Computed values

transition-state theory on r2SCAN+rVV10 run on amorphous SiO2 film surface with an areal OH density of 4.1/nm², tricarbonyl(1,3-cyclohexadiene)ruthenium adsorbed on a full inhibitor layer of butylphosphonic acid (bound by BuPO3H2 + OH* → PC4H10O3* + H2O; 3.4 per nm²), 1.45 nm² surface unit cell, gas-phase pressure of 10 Pa (remark: not checked against measurements; one patch of a glass that a learned potential made; the slab has a lower form; with estimated vibrations) finished: log10 θ_mol,eq (fractional, non-reactive) at 250 °C = -8.7